Relaxed structures from a DFT study of Zn on Al's site at the Al core of the 30° Shockley partial in AlP (F-43m)

They can include metastable forms and reference structures, such as a clean host or a free molecule. Learned potentials proposed many of the starting structures, and made any amorphous part.

The defect in the dipole's cell (Al287P288Zn, charge -1), relaxed in r2SCAN:
576
Lattice="20.7067 -18.9869 0.9243 19.6401 18.9869 -0.847 0 0 15.4947" pbc="T T T"
P 12.066 9.084 -0.362
Al 27.742 9.868 -0.306
P 16.6 5.922 -0.199
P 23.321 5.912 -0.173
Al 18.843 6.704 -0.169
Al 25.552 6.697 -0.227
P 18.816 9.074 -0.182
P 25.519 9.069 -0.23
Al 14.318 9.87 -0.246
Al 21.053 9.858 -0.178
P 14.345 12.242 -0.221
Al 23.285 13.017 -0.173
Al 23.395 3.539 -0.117
Al 16.669 3.556 -0.134
P 21.055 12.23 -0.143
Al 16.591 13.03 -0.149
P 16.661 15.402 -0.061
P 23.309 15.389 -0.099
Al 14.695 0.403 0.037
Al 21.285 0.382 0.026
Al 18.906 16.206 -0.041
P 12.532 -0.444 0.127
Al 25.961 -2.77 0.241
Al 12.556 -2.82 0.272
P 28.299 -6.696 0.373
Al 10.36 -6.081 0.449
P 30.566 -3.469 0.355
Al 30.545 -5.83 0.452
P 10.396 -3.754 0.453
P 8.101 -6.761 0.571
Al 5.882 -2.793 0.683
Al 32.8 -2.731 0.788
P 5.932 -0.41 0.816
Al 3.774 0.43 0.922
P 39.809 -0.405 1.026
Al 37.583 0.391 1.09
P 32.996 -0.369 1.177
P 4.088 2.785 1.16
Al 6.362 3.557 1.224
P 6.42 5.927 1.325
Al 33.312 3.612 1.415
P 33.353 5.979 1.454
Al 8.681 6.697 1.498
P 9.254 -0.592 1.614
P 11.03 2.716 1.607
P 31.09 2.923 1.568
P 13.215 5.918 1.648
Al 28.884 6.756 1.598
P 28.869 9.119 1.615
Al 10.941 9.915 1.552
Al 13.27 3.549 1.721
P 26.672 5.927 1.704
Al 15.464 6.708 1.725
P 15.448 9.079 1.702
Al 24.404 9.854 1.716
P 24.397 12.225 1.747
P 28.999 -0.428 1.831
P 17.797 2.759 1.824
P 24.513 2.754 1.823
Al 20.036 3.544 1.834
Al 26.738 3.549 1.758
P 19.966 5.914 1.775
Al 22.203 6.698 1.764
P 22.171 9.07 1.755
Al 17.693 9.865 1.754
P 17.709 12.237 1.789
Al 19.947 13.028 1.804
Al 24.658 0.379 1.93
P 20.003 15.401 1.888
Al 22.237 16.205 1.865
P 15.721 -0.399 2.027
P 22.425 -0.408 1.964
Al 11.359 0.387 1.981
Al 17.945 0.393 1.98
P 18.091 -16.218 2.128
Al 20.321 -15.419 2.09
P 20.327 -3.56 2.102
Al 15.852 -2.769 2.132
Al 22.568 -2.777 2.104
P 20.39 -13.046 2.166
Al 22.63 -12.255 2.174
Al 15.938 -12.238 2.224
P 15.942 -9.868 2.249
P 22.653 -9.885 2.201
Al 18.174 -9.085 2.204
Al 24.898 -9.093 2.243
P 18.152 -6.715 2.188
P 24.89 -6.729 2.214
Al 20.388 -5.929 2.17
P 13.634 -3.572 2.231
P 27.093 -3.554 2.187
Zn 29.348 -2.754 2.238
Al 31.031 0.636 2.153
Al 13.676 -5.945 2.269
Al 27.13 -5.894 2.28
Al 9.225 -2.898 2.304
P 29.41 -9.905 2.38
Al 11.468 -9.112 2.377
P 11.455 -6.747 2.409
P 31.664 -6.689 2.425
Al 6.982 -5.98 2.518
Al 33.92 -5.928 2.628
P 6.999 -3.614 2.57
Al 7.243 0.398 2.625
P 33.977 -3.559 2.713
Al 36.239 -2.782 2.804
P 2.748 -0.405 2.869
Al 0.534 0.403 2.925
P 36.459 -0.413 3.003
Al 34.227 0.357 3.1
P 7.544 2.719 3.145
P 34.39 2.754 3.318
Al 32.237 6.742 3.411
Al 9.825 3.467 3.48
Al 30.029 3.67 3.539
P 9.819 5.859 3.463
P 29.992 6.027 3.529
P 12.065 9.082 3.51
Al 12.064 6.698 3.562
Al 25.556 6.709 3.644
P 25.525 9.082 3.643
Al 14.315 9.874 3.628
Al 27.751 9.882 3.565
P 14.406 2.753 3.696
P 27.85 2.759 3.687
Al 16.658 3.543 3.743
P 16.595 5.913 3.675
P 23.326 5.916 3.699
Al 18.839 6.701 3.706
P 18.817 9.073 3.691
Al 21.056 9.862 3.696
P 14.336 12.249 3.653
P 21.067 12.236 3.73
Al 16.583 13.032 3.727
Al 23.3 13.029 3.7
Al 27.978 0.358 3.781
P 21.164 2.755 3.778
Al 23.394 3.542 3.751
P 16.642 15.403 3.817
P 23.358 15.408 3.772
Al 18.887 16.204 3.835
P 19.087 -0.405 3.909
P 25.744 -0.411 3.897
Al 14.539 0.393 3.932
Al 21.309 0.385 3.889
P 21.433 -16.21 4.021
Al 23.678 -15.411 4.029
Al 19.206 -2.773 4.031
P 12.278 -0.409 4.047
Al 16.968 -15.428 4.078
P 17.039 -13.047 4.147
P 23.752 -13.04 4.114
Al 19.27 -12.254 4.11
P 19.289 -9.879 4.139
Al 21.528 -9.09 4.134
P 21.512 -6.719 4.115
Al 17.034 -5.934 4.127
Al 23.757 -5.931 4.134
P 16.979 -3.564 4.064
P 23.693 -3.563 4.067
Al 25.949 -2.779 4.07
Al 26.002 -12.25 4.177
P 26.037 -9.876 4.192
Al 14.826 -9.094 4.198
P 14.806 -6.726 4.189
P 28.305 -6.69 4.236
P 30.596 -3.47 4.239
Al 12.492 -2.775 4.152
P 12.601 -9.886 4.283
Al 28.289 -9.07 4.292
Al 10.306 -5.92 4.33
Al 30.556 -5.834 4.34
P 10.258 -3.511 4.342
P 8.094 -6.737 4.444
Al 5.957 -2.79 4.551
P 6.227 -0.414 4.642
Al 32.845 -2.772 4.668
Al 31.121 0.632 4.748
Al 3.959 0.397 4.768
P 39.746 -0.407 4.91
Al 37.526 0.394 4.976
P 4.12 2.766 5.025
P 33.19 -0.438 5.072
Al 6.382 3.545 5.081
P 6.429 5.919 5.186
Al 33.332 3.614 5.279
P 33.358 5.98 5.331
Al 8.685 6.694 5.365
Al 10.945 9.902 5.428
P 10.984 2.686 5.507
P 31.127 2.894 5.452
P 13.203 5.9 5.525
Al 28.879 6.763 5.478
P 28.866 9.123 5.49
Al 13.246 3.524 5.604
Al 26.726 3.553 5.606
P 19.968 5.913 5.647
P 26.668 5.93 5.575
Al 15.456 6.698 5.598
Al 22.204 6.697 5.636
P 15.445 9.071 5.573
P 22.17 9.068 5.628
Al 17.691 9.861 5.625
Al 24.402 9.85 5.59
P 24.392 12.22 5.626
P 29.178 -0.362 5.739
P 17.803 2.759 5.694
P 24.504 2.755 5.694
Al 20.04 3.543 5.705
P 17.71 12.234 5.658
Al 19.949 13.028 5.673
Al 22.241 16.21 5.722
P 15.739 -0.406 5.838
P 22.404 -0.41 5.849
Al 17.958 0.392 5.821
Al 24.627 0.381 5.809
P 20.007 15.402 5.75
P 18.077 -16.216 6.002
Al 20.311 -15.416 5.964
P 20.387 -13.042 6.04
Al 22.627 -12.245 6.048
Al 20.387 -5.93 6.047
P 20.321 -3.561 5.984
Al 15.853 -2.774 5.988
Al 22.559 -2.777 5.981
Al 15.941 -12.237 6.098
P 15.943 -9.867 6.129
P 22.657 -9.873 6.074
Al 18.174 -9.085 6.081
Al 24.905 -9.082 6.117
P 18.15 -6.715 6.068
P 24.904 -6.71 6.086
Al 13.679 -5.951 6.125
Al 27.156 -5.905 6.147
P 13.635 -3.58 6.062
P 27.126 -3.534 6.053
Al 29.388 -2.709 6.08
Al 11.236 0.376 6.066
P 29.411 -9.908 6.25
Al 11.468 -9.117 6.218
P 11.457 -6.754 6.214
P 31.671 -6.705 6.306
Al 6.977 -5.991 6.404
Al 9.196 -2.893 6.406
Al 33.924 -5.934 6.516
P 6.976 -3.629 6.483
P 33.981 -3.564 6.619
Al 36.238 -2.776 6.693
P 2.772 -0.397 6.672
Al 7.118 0.42 6.714
Al 0.551 0.404 6.752
P 36.427 -0.405 6.917
Al 34.199 0.408 7.031
P 7.504 2.755 7.042
P 9.206 -0.583 7.084
P 34.395 2.784 7.202
P 9.811 5.872 7.339
Al 32.231 6.752 7.283
Al 9.801 3.485 7.368
Al 30.01 3.628 7.387
P 29.997 5.995 7.392
Al 12.062 6.697 7.438
P 12.068 9.079 7.387
Al 27.742 9.867 7.441
P 27.824 2.778 7.547
P 16.6 5.922 7.547
Al 25.551 6.698 7.521
P 25.518 9.069 7.518
Al 14.32 9.866 7.502
P 14.349 12.239 7.528
Al 27.994 0.408 7.623
P 14.43 2.757 7.565
Al 23.393 3.54 7.628
Al 16.669 3.556 7.612
P 23.321 5.912 7.575
Al 18.843 6.704 7.578
P 18.816 9.073 7.565
Al 21.053 9.859 7.569
P 21.055 12.23 7.604
Al 16.595 13.029 7.599
Al 23.285 13.018 7.573
P 23.309 15.39 7.648
P 25.769 -0.399 7.745
P 21.16 2.753 7.655
P 16.664 15.401 7.687
Al 18.909 16.206 7.707
P 19.052 -0.401 7.79
Al 14.695 0.402 7.784
Al 21.284 0.383 7.771
P 21.438 -16.21 7.885
Al 23.685 -15.413 7.889
P 16.96 -3.558 7.941
P 23.71 -3.558 7.933
Al 19.191 -2.77 7.907
P 12.531 -0.445 7.874
Al 16.978 -15.42 7.958
P 17.042 -13.043 8.023
P 23.755 -13.042 7.978
Al 19.273 -12.251 7.986
Al 26.007 -12.261 8.043
P 19.294 -9.877 8.013
Al 21.532 -9.087 8.009
P 21.519 -6.716 7.988
Al 17.023 -5.929 8.002
Al 23.764 -5.927 8.009
Al 12.556 -2.82 8.02
Al 25.959 -2.762 7.954
P 26.037 -9.883 8.063
Al 14.815 -9.088 8.072
P 14.79 -6.716 8.066
P 28.298 -6.701 8.115
P 30.562 -3.472 8.115
P 12.582 -9.863 8.158
Al 28.288 -9.085 8.165
Al 10.359 -6.081 8.196
Al 30.547 -5.863 8.206
P 10.396 -3.754 8.201
P 8.1 -6.762 8.318
Al 5.882 -2.793 8.43
Al 32.83 -2.728 8.543
P 5.932 -0.41 8.563
Al 3.774 0.43 8.669
P 39.81 -0.405 8.773
Al 37.585 0.393 8.835
P 33.005 -0.369 8.926
P 4.088 2.785 8.908
Al 6.362 3.557 8.972
P 6.42 5.927 9.072
Al 33.312 3.609 9.162
P 33.351 5.976 9.201
Al 8.681 6.693 9.246
P 31.085 2.918 9.316
Al 28.884 6.755 9.344
Al 10.944 9.903 9.301
P 9.253 -0.593 9.361
P 11.029 2.715 9.355
P 13.216 5.915 9.395
P 28.868 9.117 9.362
Al 13.271 3.547 9.468
Al 26.736 3.546 9.503
P 19.965 5.914 9.522
P 26.672 5.924 9.45
Al 15.465 6.706 9.473
Al 22.202 6.699 9.511
P 15.45 9.076 9.45
P 22.171 9.07 9.502
Al 17.694 9.864 9.501
Al 24.403 9.855 9.463
P 17.711 12.236 9.537
P 24.396 12.226 9.494
P 29.002 -0.42 9.593
P 17.796 2.759 9.571
P 24.511 2.754 9.57
Al 20.035 3.544 9.581
Al 19.949 13.028 9.552
P 20.006 15.401 9.635
Al 22.239 16.206 9.612
P 22.424 -0.407 9.712
Al 11.358 0.386 9.728
Al 17.944 0.394 9.727
Al 24.653 0.382 9.678
Al 20.323 -15.417 9.837
P 20.329 -3.559 9.849
P 15.72 -0.399 9.775
P 18.092 -16.217 9.875
P 20.392 -13.044 9.913
Al 22.632 -12.252 9.921
P 22.657 -9.88 9.948
P 18.153 -6.715 9.935
Al 20.389 -5.929 9.917
P 27.097 -3.556 9.938
Al 15.851 -2.769 9.88
Al 22.569 -2.775 9.852
Al 31.061 0.64 9.92
Al 15.937 -12.24 9.971
P 15.942 -9.869 9.996
Al 18.174 -9.086 9.951
Al 24.903 -9.09 9.991
P 24.895 -6.72 9.962
Al 13.675 -5.945 10.016
Al 27.144 -5.923 10.03
P 13.633 -3.572 9.978
Al 29.342 -2.734 9.979
P 29.41 -9.907 10.128
Al 11.468 -9.113 10.124
Al 9.225 -2.898 10.052
P 11.454 -6.748 10.157
P 31.67 -6.697 10.176
Al 6.982 -5.98 10.265
P 6.998 -3.613 10.317
Al 33.929 -5.935 10.378
Al 7.243 0.398 10.372
P 33.984 -3.564 10.466
Al 36.25 -2.783 10.555
P 2.749 -0.405 10.617
Al 0.535 0.404 10.672
P 36.465 -0.414 10.751
Al 34.239 0.36 10.851
P 7.543 2.719 10.892
P 34.391 2.756 11.065
Al 9.825 3.466 11.227
P 9.819 5.858 11.211
Al 32.237 6.741 11.159
Al 30.031 3.673 11.289
P 29.991 6.027 11.276
Al 12.065 6.694 11.31
P 12.068 9.077 11.258
Al 27.751 9.882 11.311
P 14.406 2.753 11.444
P 27.852 2.756 11.432
P 16.595 5.913 11.424
P 23.325 5.917 11.446
Al 25.555 6.71 11.39
P 18.818 9.072 11.44
P 25.525 9.082 11.389
Al 14.317 9.871 11.376
Al 21.056 9.862 11.444
P 14.34 12.245 11.402
Al 23.301 13.029 11.447
P 21.163 2.755 11.525
Al 16.658 3.543 11.491
Al 23.392 3.543 11.5
Al 18.839 6.7 11.454
P 21.068 12.236 11.478
Al 16.587 13.03 11.475
P 23.359 15.408 11.52
P 25.739 -0.408 11.647
Al 21.306 0.386 11.638
Al 27.967 0.363 11.57
P 16.649 15.402 11.565
Al 18.892 16.204 11.582
P 19.085 -0.404 11.656
Al 14.539 0.393 11.679
P 21.433 -16.209 11.768
Al 16.971 -15.426 11.825
Al 23.678 -15.411 11.777
P 16.978 -3.564 11.811
P 23.702 -3.563 11.811
Al 19.205 -2.773 11.778
P 12.277 -0.409 11.794
P 17.039 -13.046 11.894
P 23.752 -13.04 11.861
Al 19.271 -12.253 11.858
Al 26.002 -12.25 11.924
P 19.29 -9.878 11.886
P 26.036 -9.875 11.94
Al 14.826 -9.094 11.945
Al 21.529 -9.089 11.882
P 14.806 -6.726 11.936
P 21.514 -6.718 11.863
Al 17.034 -5.934 11.874
Al 23.759 -5.931 11.888
Al 12.492 -2.775 11.899
Al 25.95 -2.769 11.852
P 12.601 -9.886 12.03
Al 28.289 -9.079 12.043
P 28.301 -6.695 11.992
P 30.571 -3.457 11.979
Al 10.306 -5.92 12.077
Al 30.55 -5.855 12.083
P 10.257 -3.511 12.089
P 8.094 -6.736 12.191
Al 5.957 -2.79 12.299
Al 32.862 -2.755 12.412
P 6.227 -0.414 12.389
Al 3.959 0.397 12.516
Al 31.119 0.637 12.516
P 39.749 -0.407 12.657
Al 37.529 0.395 12.726
P 33.193 -0.429 12.82
P 4.12 2.766 12.773
Al 6.382 3.545 12.828
P 6.429 5.919 12.934
Al 33.335 3.615 13.03
P 33.359 5.981 13.079
Al 8.685 6.694 13.113
P 31.127 2.9 13.203
Al 28.878 6.765 13.226
P 28.866 9.125 13.236
Al 10.944 9.905 13.17
P 10.984 2.685 13.255
P 13.203 5.9 13.273
P 26.667 5.932 13.319
Al 15.456 6.698 13.346
P 15.445 9.071 13.322
Al 24.402 9.85 13.337
P 17.803 2.759 13.442
P 24.503 2.755 13.44
Al 13.246 3.524 13.352
Al 26.724 3.555 13.355
P 19.968 5.913 13.395
Al 22.204 6.697 13.384
P 22.17 9.068 13.376
Al 17.691 9.861 13.373
P 17.711 12.233 13.407
P 24.392 12.22 13.373
Al 19.949 13.027 13.421
P 29.178 -0.358 13.502
Al 20.04 3.543 13.454
P 20.008 15.401 13.499
Al 22.242 16.21 13.471
P 15.739 -0.406 13.585
P 22.401 -0.41 13.595
Al 17.957 0.392 13.569
Al 24.624 0.381 13.57
P 18.078 -16.215 13.749
Al 20.312 -15.415 13.712
P 20.322 -3.561 13.728
Al 15.853 -2.774 13.736
Al 22.56 -2.777 13.731
P 20.388 -13.042 13.787
Al 15.942 -12.236 13.846
Al 22.627 -12.244 13.796
P 22.658 -9.873 13.822
Al 18.175 -9.085 13.828
P 18.15 -6.715 13.814
P 24.903 -6.709 13.837
Al 20.387 -5.93 13.795
P 13.635 -3.58 13.809
P 27.126 -3.53 13.815
Al 11.236 0.376 13.814
P 15.943 -9.867 13.876
Al 24.905 -9.081 13.868
Al 13.679 -5.951 13.873
Al 27.155 -5.902 13.911
Al 29.388 -2.704 13.878
P 29.411 -9.908 14
Al 11.468 -9.116 13.966
P 11.457 -6.753 13.961
P 31.668 -6.702 14.047
Al 6.977 -5.991 14.152
P 6.976 -3.629 14.231
Al 9.196 -2.893 14.153
Al 33.921 -5.931 14.26
P 33.98 -3.561 14.36
Al 36.238 -2.777 14.436
P 2.773 -0.398 14.42
Al 0.551 0.403 14.5
Al 7.118 0.42 14.462
P 36.427 -0.406 14.663
P 9.206 -0.583 14.832
Al 34.2 0.407 14.792
P 7.504 2.755 14.789
P 34.396 2.783 14.951
Al 32.232 6.754 15.031
Al 9.801 3.486 15.116
Al 30.007 3.634 15.141
P 9.811 5.873 15.087
P 29.997 6.001 15.139
Al 12.061 6.702 15.185
P 14.43 2.757 15.313
P 27.82 2.789 15.29
Al 27.999 0.42 15.407
P 21.161 2.752 15.403
P 19.052 -0.402 15.537
P 25.77 -0.401 15.491
P 21.438 -16.211 15.632
Al 23.685 -15.413 15.637
Al 16.978 -15.42 15.707
P 23.755 -13.042 15.726
Al 19.273 -12.251 15.734
P 21.517 -6.717 15.736
Al 17.023 -5.929 15.749
P 16.96 -3.557 15.687
P 23.705 -3.558 15.677
Al 19.192 -2.77 15.653
P 17.043 -13.043 15.77
Al 26.007 -12.26 15.791
P 19.293 -9.878 15.76
P 26.038 -9.884 15.812
Al 14.816 -9.087 15.82
Al 21.531 -9.088 15.757
P 14.791 -6.716 15.813
Al 23.761 -5.926 15.762
P 12.582 -9.861 15.905
Al 28.287 -9.075 15.915
